BiSbSe3, sheet / LDA (remark: doubtful: it includes the strain energy of another functional's geometry) / formation energy per atom: -0.23 eV/atom
Y4SbAsS3 [P-6m2] / optB88-vdW / formation energy per atom: -1.76 eV/atom
monoclinic NbAlAs2Br2 [Pm] / MS2 (remark: doubtful: it includes the strain energy of another functional's geometry) / formation energy per atom: -0.42 eV/atom
orthorhombic ordered FeSe0.25Te0.75 [Amm2] / MACE-MPA-0 (machine-learned potential) (remark: doubtful: it includes the strain energy of another functional's geometry) / formation energy per atom: -0.08 eV/atom
hexagonal Mg2Li [P63/mmc] / PET-OMat-S (machine-learned potential) / formation energy per atom: -0.03 eV/atom
monoclinic Ga6PNAs4 [Cm] / LDA / formation energy per atom: -0.30 eV/atom
trigonal lithium zirconium nitride [P-3m1] / PET-OMAD-S (machine-learned potential) / formation energy per atom: -1.26 eV/atom
monoclinic Ta2ScLuO8 [Cm] / rSCAN (remark: doubtful: it includes the strain energy of another functional's geometry) / formation energy per atom: -3.49 eV/atom
Ag2PAs2Br [Pmn21] / PBE / formation energy per atom: 0.05 eV/atom
GaH3 [Fd-3m] / PBE+D3 / formation energy per atom: 0.25 eV/atom
SnSi [Pmma] / LDA / formation energy per atom: 0.14 eV/atom
r-boron nitride / rev-vdW-DF2 / formation energy per atom: -1.37 eV/atom; vs experiment: formation enthalpy -247.6 kJ/mol (r-BN (rhombohedral), 298 K, derived from measured w-BN to r-BN transformation enthalpy, transformation enthalpy calorimetry)
orthorhombic Sr3As4 [Fdd2] / PET-OMat-S (machine-learned potential) / formation energy per atom: -0.94 eV/atom
MoSeS [C2/m], sheet, 1 layer / PET-OMAD-S+D3(BJ) (machine-learned potential) / formation energy per atom: -0.74 eV/atom
InAlP2 [P-4m2] / PET-OMat-S+D3(BJ) (machine-learned potential) / formation energy per atom: -0.37 eV/atom
rhombohedral GaYO3 [R3c] / MACE-MPA-0 (machine-learned potential) / formation energy per atom: -2.80 eV/atom
wurtzite gallium(III) phosphide [P63mc] / PBEsol / formation energy per atom: -0.38 eV/atom; vs experiment: GaP (zincblende, F-43m): formation enthalpy -100.4 kJ/mol (298.15 K)
TaNbP2 [Pc] / LDA (remark: doubtful: it includes the strain energy of another functional's geometry) / formation energy per atom: -1.08 eV/atom
monoclinic arsenic(III) telluride [C2/m], isolated sheet, 1L nanosheet / optB88-vdW (remark: doubtful: it includes the strain energy of another functional's geometry) / formation energy per atom: 0.13 eV/atom
rhombohedral ordered Al0.5Ga1.5O3 [R3] / MACE-MPA-0 (machine-learned potential) / formation energy per atom: -2.28 eV/atom
rhombohedral Sn3TiS8 [R-3m] / SCAN (remark: doubtful: it includes the strain energy of another functional's geometry) / formation energy per atom: -0.68 eV/atom
orthorhombic ordered Sc0.75Al0.25N [Pmmm] / PBEsol / formation energy per atom: -2.10 eV/atom
monoclinic SnGeSe2S2 [C2] / PBEsol / formation energy per atom: -0.29 eV/atom
HfTiSi2 [P21/m] / PBE (remark: doubtful: it includes the strain energy of another functional's geometry) / formation energy per atom: -0.79 eV/atom